Computed values

| formula | space group | case | method | remark | result |
|---|---|---|---|---|---|
| Si2Cl6* → SiCl2SiCl3* + Cl* step on a CoSi(100) slab with Co/Si termination and 2.6 Me-amd per nm² already adsorbed | - | 1.56 nm² cell, Me-amd: N,N'-dimethylacetamidinate | optB88-vdW//rev-vdW-DF2 | the same calculation in rev-vdW-DF2 missed its lab check on clean surfaces' barriers; the saddle has no imaginary mode on a rigid slab | transition-state energy relative to the adsorbed reactant 0.08 eV; Ea,app (from the gas-phase reactant) -1.41 eV |
| a-Ga-Zn-O (cation ratio Ga:Zn = 1:2) | - | Zn atom (with a share of the trapped electrons; neighbours O at 1.93, 1.95 and 2.47 Å; nearest metal Zn at 2.51 Å; 1.41 Å from the defect) at an O vacancy (charge 0; the missing O was bonded to 1 Ga and 3 Zn; nearest metals Zn at 1.4 Å, Zn at 1.8 Å, Zn at 1.8 Å, Ga at 3.2 Å and Zn at 3.2 Å) | r²SCAN ΔSCF | not checked against measurements; a learned potential made the glass; includes a lasting rearrangement of the glass | ΔBE(Zn 2p) relative to the Zn mean in the defect-free film -0.09 eV |
| O vacancy near the amorphous SiO2/β-Ga2O3(-201) interface | - | 2.9 Å into the β-Ga2O3 from interface 1, total charge +1, reaction: H in the O vacancy → the vacancy + H on a nearby anion | r2SCAN meta-GGA | one path at one site in one model; not checked against measurements | ETS − EIS 2.19 eV; backward barrier 1.42 eV; EFS − EIS 0.77 eV |
| monoclinic HfO2 | - | complex formed by a Ba atom occupying a Hf lattice site and a F atom occupying an O lattice site (Ba_Hf–F_O), oxygen site having 3 hafnium neighbours, mean distance 2.08 Å, excess of spin-up over spin-down worth 1 μB at charge 0 and 0 μB at charge -1 | DD-r²SCAN | one charge is never the lowest (negative U); such values missed their lab check | lattice relaxation energy in charge state 0, starting from the relaxed structure of charge state -1 1.31 eV; SHR in charge state 0, from the geometry of charge state -1 55; effective phonon energy ħΩ in charge state 0, along the 0/-1 configuration coordinate 20 meV; lattice relaxation energy in charge state -1, starting from the relaxed structure of charge state 0 1.70 eV; SHR in charge state -1, from the geometry of charge state 0 69; effective phonon energy ħΩ in charge state -1, along the 0/-1 configuration coordinate 22 meV |
| breaking of the Al-N bond in a cluster model of AlN, Al(OH)F(H2O)-NHAl(OH)2(H2O), on reaction with H3PO4 in the aqueous phase | - | extra explicit waters: 3, etchant: 1 M, path: new group binds to the metal first | ωB97M-V/C-PCM//B3LYP-D4 | this method missed its lab check; rough, as its top isn't a saddle; the metal has fewer neighbors than in many solids, so may react far more easily than its film; the metal may hold too few waters; ωB97M-V's barriers on metals are below measured ones; forms with a further bridge, which can be much lower, were left out | effective activation Gibbs energy at 25 °C (maximum rise above the lowest preceding minimum, reactants included) 67.7 kJ/mol; log10(k_Eyring/s⁻¹) per bond at 25 °C with 1 mol/L etchant 0.9 |
| interstitial H near SiO2 on polar Al0.25Ga0.75N faces | - | a-SiO2, 3.6 Å from interface 1 on metal-polar Al0.25Ga0.75N(0001), 1 O neighbours for q = +1, 1 Si neighbours for q = -1 | r2SCAN meta-GGA | one site in one model; the defect moves or rebonds away from this site; not converged with the cell's size; its depth differs with its charge; the same calculation in HSE06 missed its lab check | Et − Ev (+1/-1), Al0.25Ga0.75N 2.30 eV |
| molybdenite (MoS2) | P63/mmc, #194 | complex formed by a N atom occupying a S lattice site and a Ti atom occupying a Mo lattice site (N_S–Ti_Mo), 2H polytype, at the measured lattice, charge -1, atom: Mo with 1 N at 1.98 Å and 5 S at 2.40 to 2.43 Å, 2.0 Å from the defect | HSE06 ΔSCF on r²SCAN geometries | such values missed their lab check, which had only other elements | Mo 3d binding energy shift with respect to the pristine bulk -0.47 eV |
| bare, unpassivated (110) InP | - | Cl atom (bonded to Mo; Cl-Mo 2.28 Å) of intact adsorbed MoO2Cl2, θ = 0.68 nm⁻² | r²SCAN on r²SCAN+rVV10 geometries | less sure, as electrons probably drifted into a level that the hole pulls down | final-state partial charge on Cl from Bader analysis, including the charge of the core hole 0.11 e; Bader electrons gained by the adsorbate upon core-hole creation (overestimates the charge transfer) 0.47 |
| TS of the protolysis InHF2(g) + H2(g) → InH2F(g) + HF(g) | - | singlet pathway | ωB97X-D3(BJ) | - | magnitude of the imaginary wavenumber 1077 cm⁻¹; length of the additional In-H bond between the two reactants 2.02 Å; Mayer bond index of the additional In–H bond joining the two reactants 0.16; Hirshfeld group charge Q of the atoms originating from the first reactant -0.01 e |
| 0.5 ML O(3-fold hollow)/Mo(110)-(2×1) | - | C atom (in C9H21O3Ti; bonded to H, O and 2 C; one of 3 alike) of reacted Ti(OiPr)4 (split into C9H21O3Ti (on Mo and O) and C3H7O (on Mo)), θ = 0.55 nm⁻² | PBEsol ΔSCF on r²SCAN+rVV10 geometries | not checked against measurements; other products may be lower | core-level C 1s binding-energy shift (relative to C bonded to H, O and 2 C in gaseous Ti(OiPr)4, after adding the adsorbate-free surface's work function) -0.57 eV |
| a-In-Zn-O (cation ratio In:Zn = 1:2) | - | In atom (bonded to 5 O; to 6 O without the defect; 3.56 Å from the defect) at an O vacancy (charge +2; the missing O was bonded to 2 In and 2 Zn; nearest metals Zn at 1.7 Å, In at 2.2 Å, In at 2.3 Å, Zn at 2.9 Å and Zn at 3.2 Å) | r2SCAN meta-GGA | not checked against measurements; a learned potential made the glass; without the cell's charged background, about 0.2 eV higher per unit of positive charge; with the core hole its sign may differ | In 1s binding energy shift without final-state effects, relative to the In average in the defect-free film -0.16 eV; initial-state contribution to the In 1s binding energy shift, referenced to the same atom with no defect present -0.03 eV |
| α-quartz SiO2 | - | complex formed by an Al atom occupying a Si lattice site and an As atom occupying a Si lattice site (Al_Si–As_Si), most favourable atomic arrangement for each defect charge | DD-r²SCAN | not checked against measurements | relaxation volume ΔV_rel of the 0 charge state 4.3 Å³; strain derivative of the formation energy in charge state 0 under tensile biaxial strain in the (001) plane -17 meV/%; minimum ∂E_form/∂ε over orientations, uniaxial tension along [100] with lateral relaxation, charge state 0 -22 meV/%; strain sensitivity of the defect formation energy under [100] uniaxial tensile stress, signed maximum over orientations (q = 0) 14 meV/% |
| tetragonal TiSrO3 | - | complex formed by a La atom occupying a Sr lattice site and an O vacancy defect (La_Sr–Vac_O), charge +3, on the O site with 2 Ti at 1.96 Å and 4 Sr at 2.67 to 2.85 Å, atom: Sr with 12 O at 2.62 to 3.07 Å, 4.8 Å from the defect | r²SCAN ΔSCF | such values missed their lab check, which had only other elements | Sr 3d binding energy shift with respect to the pristine bulk 0.07 eV; initial-state contribution to the Sr 3d core-level shift relative to the perfect crystal 0.05 eV; final-state contribution to the Sr 3d core-level shift relative to the perfect crystal 0.02 eV |
| hydroxylated α-Al2O3(0001) (15.3 bridging OH/nm²) | - | band of the bend of OH bonded to two Al (the 2nd highest in wavenumber of 3 such; 3 modes per cell) at the reacting site after the step Ru(chd)(CO)3 → Ru(chd)(CO)2* + CO (chd = 1,3-cyclohexadiene), cell covering 1.4 square nanometres | r²SCAN+rVV10 | such values missed their lab check in r2SCAN+rVV10; the product may have lower forms; less sure, as it couples to atoms that were held | harmonic wave number of the lowest-energy mode in the band 801 cm⁻¹; highest harmonic frequency in the band 823 cm⁻¹ |
| AlTi2C | P63/mmc, #194 | cleavage fracture on (0001) planes, MAX phase, cleaved between atomic planes 2.28 Å apart, Ti-terminated on one side and Al-terminated on the other | r2SCAN meta-GGA | r2SCAN probably overstates the clean faces' magnetism | rigid-body separation energy E_sep at a crack opening of 1.05 Å 2.184 J/m2; rigid-body separation energy E_sep at a crack opening of 1.4 Å 2.952 J/m2; rigid-body separation energy E_sep at a crack opening of 1.9 Å 3.456 J/m2; rigid-body separation energy E_sep at a crack opening of 2.6 Å 3.759 J/m2; rigid-body separation energy E_sep at a crack opening of 3.6 Å 3.900 J/m2; unrelaxed W_sep at large separation 3.949 J/m2 |
| aqueous cleavage of the Ga-O bond of Ga(OH)2(H2O)-OZn(OH)(H2O)2 (a cluster model of an oxide of In, Ga, Zn or Sn, such as IGZO or ITO) by oxalic acid | - | extra explicit waters: 3, etchant: 1 M, path: new group binds to the metal first | ωB97M-V/SMD//B3LYP-D4 | this method missed its lab check; no saddle was found, so a constrained structure stands in for it; in ωB97M-V/SMD it lies below a neighboring minimum, so is no barrier from that side; includes the metal's uptake of water; the metal may hold too few waters; forms with a further bridge, which can be much lower, were left out | G(TS2) − ΣG(isolated reactants) for the Ga–O bond-forming step at 25 °C -64.1 kJ/mol |
| MoC | P-6m2 | Ag migration by the vacancy mechanism, on C's site, paired with a vacancy of C | optB86b-vdW on r²SCAN geometries | the same calculation in r2SCAN missed its lab check; an upper bound | activation energy of diffusion at a fixed vacancy concentration 2.07 eV |
| AlN | P63mc | interstitial C at the threading mixed (a+c) dislocation, Burgers vector 1/3⟨11-23⟩, line along [0001], glide plane (1-100), lowest core structure found, one defect per 10.0 Å of line | HSE06 on r²SCAN geometries | the same calculation in r2SCAN missed its lab check in Si; may not be converged with the cell's size | defect–dislocation interaction energy at defect charge q = 0, with attraction counted as positive 4.86 eV; defect–dislocation interaction energy at defect charge q = +2, with attraction counted as positive 5.58 eV; defect–dislocation interaction energy at defect charge q = -1, with attraction counted as positive 5.38 eV; defect–dislocation interaction energy at defect charge q = -2, with attraction counted as positive 6.05 eV |
| polar orthorhombic (Pca21) HfO2 with La on 3.12% of the cation sites and H on 1.56% of the anion sites | - | zero pressure, one Hf31LaO63H SQS | r²SCAN+rVV10 | - | effective CN of La 7.0; average bond length of La 2.357 Å; effective CN of Hf 6.8; average bond length of Hf 2.131 Å; effective CN of O 3.4; average bond length of O 2.133 Å |
| amorphous In-Zn oxide (In:Zn = 2:1) | - | O atom (neighbours In at 2.07 Å (which has 5 O), In at 2.13 Å (6 O), In at 2.17 Å (5 O), In at 2.25 Å (5 O)), defect-free, quenched sample 6, 1 eV broadening, energy scale calibrated to ZnO's measured peak | r²SCAN with half a core hole | not checked against measurements; a learned potential made the glass | O K-edge absorption cross section at the 1st of 4 peaks 1.01 Mb; maximum cross-section σ_max of O K-edge absorption peak 2 of 4 0.94 Mb; O K-edge XANES intensity at the top of peak 3 of 4 (as a cross section) 0.75 Mb; maximum cross-section of the 4th of 4 peaks in the O K-edge absorption spectrum 0.49 Mb |
| reaction NH3* + F* → NH2* + HF* on Ru(0001) precovered with 11.8 F per nm² | - | 1.02 nm² of surface per periodic cell | rev-vdW-DF2 | this method missed its lab check on clean surfaces' barriers | barrier height from the separately adsorbed reactants 1.61 eV |
| otherwise H-terminated Ge(001)-(2×1) | - | reaction NH3(g) → NH2* + H* (dissociative adsorption; NH2 goes to the Ge atom and H to the Sn atom) at the two atoms of one dimer (bare Ge and bare Sn), cell cross-section 2.56 nm² parallel to the surface | HSE06-D3(BJ)//r²SCAN+rVV10 | not checked against measurements | precursor-state adsorption energy before reaction (negative = bound) -1.13 eV; energy of the product relative to the separated reactants -0.70 eV |
| association complex formed by AlF3 and SiCl(CH3)3 in the gas phase before they exchange ligands to yield AlClF2 and SiF(CH3)3 | - | singlet state | ωB97X-D3(BJ) | - | entropy with respect to the infinitely separated reactants (298 K, 1 bar) -144.5 J/(mol K); Hirshfeld group charge Q of the atoms originating from the first reactant -0.35 e |
| beta-Ga2O3 | C2/m, #12 | Si atom occupying an O lattice site (Si_O), threefold-coordinated O site bonded to two tetrahedral Ga, charge state 0, Si displaced off the lattice site, 1×10^20 defects per cm³, at 300 K, within the RTA | r²SCAN + T-matrix and Boltzmann transport | this method missed its lab check | phonon frequency at 50% cumulative lattice thermal conductivity 2.0 THz; mean free path below which phonons carry 50% of the heat 96 nm |
| amorphous In-Ga oxide (In:Ga = 1:2) | - | In atom (neighbours O at 2.05, 2.11, 2.12, 2.19, 2.20 and 2.38 Å; nearest metal In at 3.07 Å), defect-free, quenched sample 4 | HSE06 ΔSCF on r²SCAN geometries | not checked against measurements; a learned potential made the glass | ΔBE(In 3d) relative to the In mean in the defect-free film -0.39 eV |
| the gas-phase ion-pair formation e⁻ + Ti(vinyl)(NMe2)3 → Ti(NMe2)3⁺ + C2H3⁻ + e⁻ | - | - | PBE0-D3(BJ)//ωB97X-D3(BJ) | not checked against measurements | thermochemical threshold Eth(0 K) 8.15 eV |
| gaseous CoH(chd) | - | name: (1,3-cyclohexadiene)hydridocobalt | G0W0@ωB97X-D3(BJ)//ωB97X-D3(BJ) | not checked against measurements | binding energy of occupied level 19, counted from the highest, with levels of like energy grouped 14.2 eV; binding energy of occupied level 20, counted from the highest, with levels of like energy grouped 14.2 eV; binding energy of occupied level 21, counted from the highest, with levels of like energy grouped 14.7 eV; binding energy of occupied level 22, counted from the highest, with levels of like energy grouped 14.7 eV; binding energy of occupied level 23, counted from the highest, with levels of like energy grouped 14.7 eV; binding energy of occupied level 24, counted from the highest, with levels of like energy grouped 16.0 eV |
| GaN (wurtzite), Be content 25% and Zr content 25% of cation sites | - | fully relaxed, single Ga24Be12Zr12N48 SQS, single domain | r2SCAN meta-GGA | not checked against measurements | elastic modulus C11 251 GPa; elastic modulus C12 125 GPa; elastic modulus C13 112 GPa; elastic modulus C33 255 GPa; elastic modulus C44 85 GPa |
| amorphous InGaZnO4 with 6.9 OH groups/nm² | - | adsorbed product of the step O-H* + O-Sn(NMe2)3* → (O)2Sn(NMe2)2* + HNMe2 (earlier: Sn(NMe2)4 binds at O-H and loses NMe2 as HNMe2), θ = 0.86 nm⁻² | r²SCAN on r²SCAN+rVV10 geometries | one small patch, and a learned potential made the glass; the surface is metastable, as it has a lower form; the product may have lower forms | vacuum level with the adsorbate relative to that of the adsorbate-free surface 0.28 eV |
| β-Si3N4(0001) terminated with 6.0 NH2 and 6.0 NH per nm², at an adsorbed HF coverage of 4.0 per nm² | - | removal of one surface atom as SiF4(g), simulation cell with a 1.50 nm² cross-section parallel to the surface | HSE06//r²SCAN+rVV10 | not checked against measurements; an upper bound | lowest-energy removal cost among the sites examined, any ligands taken off the surface 4.95 eV |
| O interstitial near the amorphous HfO2/amorphous In2O3 interface | - | distance to interface 2 = 3.4 Å, in a-HfO2, local coordination 3 Hf + 1 O at q = 0, 3 Hf at q = -2 | TASK | one site in one model; shallow levels aren't counted; its depth differs with its charge | stable defect charge at EF − EV = 0, with EV that of a-In2O3 0.00 e; stable charge state with the Fermi level at the conduction band minimum of a-In2O3 -2 e |
| CH3O on EtCp-precovered Rh(211) (1.7 EtCp/nm²) | - | 1.78 nm² of surface per periodic cell | RPBE//rev-vdW-DF2 | the same calculation in rev-vdW-DF2 missed its lab check on clean surfaces | ΔE_form with CH4, H2O and H2 gases as the energy reference 1.18 eV |